AlOs [Pm-3m, #221], Cd impurity, rich limits from the elemental reference phases or the onset of spontaneous vacancy formation, neglecting secondary compound phases
functional: optB86b-vdW on r²SCAN geometries
remark: the same calculation in r2SCAN missed its lab check; this route is in doubt
equilibrium activation energy Q for diffusion via Os vacancies in the Os-rich limit, measured from its lowest-energy site: 4.06 eV
activation energy for Al-vacancy-mediated diffusion at equilibrium under Os-rich conditions, referenced to the most stable site: 6.83 eV
activation energy for Os-vacancy-mediated diffusion at equilibrium under Al-rich conditions, referenced to the most stable site: 3.32 eV
equilibrium activation energy Q for diffusion via Al vacancies in the Al-rich limit, measured from its lowest-energy site: 9.04 eV